Simulation summary

LDA predicts that a neutral Sc vacancy in MgScGa (space group P31m) (27-atom cell) has a D(E) averaged from about 0.4 eV below to about 0.4 eV above EF of 0.525 states/eV per atom.